First-principles data

Within HSE06, V₁₀PtRh in Pmma (2 + 2 superlattice) is found to have a calculated band gap of 0.00 eV.

PbFCl-type NdSF was studied in PBEsol, where its calculated band gap equals 0.30 eV. In experiments on it, the optical gap is 2.6 eV (tetragonal, PbFCl type, diffuse reflectance).

ScInN₂ in P4̄2₁m (2 + 2 superlattice) was studied in GW (G₀W₀@HSE06), where its calculated band gap equals 2.78 eV.

Within HSEsol, Ru₂P₂SeS in Pc (2 + 2 superlattice) is found to have a calculated band gap of 1.11 eV.

Within PBEsol0, tetragonal BaTiO3 in P4mm is found to have a calculated band gap of 4.00 eV. Measurements on it find a band gap of 3.3 eV (n-type).

Within LC-ωPBE, Si₂SnGe in P4̄m2 (1 + 1 superlattice) is found to have a calculated band gap of 4.98 eV.

Within HSE06, HgCdSe₂ in I4̄2d is found to have a calculated band gap of 0.65 eV.

Within HSE06, ferroelectric LiTaO3 in R3c is found to have a calculated band gap of 5.41 eV. When it is measured, the band gap is 4.7 eV.

IrSnSe in P2₁/c was studied in r2SCAN, where its calculated band gap equals 0.55 eV.

Hf₃Zr₃Ge₂N in P3̄1m (2 + 2 superlattice) was studied in HSE06, where its calculated band gap equals 0.00 eV.

K₂Na₂PoTe in P4mm (1 + 1 superlattice) was studied in WC, where its calculated band gap equals 1.49 eV.

ZrRhPdAg in Pmmm was studied in SOGGA, where its calculated band gap equals 0.00 eV.

ZrWSe₄ in R3m (1 + 1 superlattice) was studied in HSE06, where its calculated band gap equals 0.00 eV.

VMo₂ in P3̄m1 was studied in HISS+SOC, where its calculated band gap equals 0.00 eV.

Sr₄CuAuBi₂ in P4/mmm (1 + 1 superlattice) was studied in LDA (remark: doubtful: the gap is so narrow that the bands may be crossed or inverted), where its calculated band gap equals 0.05 eV.

PrSCl in P4/nmm was studied in LDA+U+SOC, where its calculated band gap equals 0.64 eV.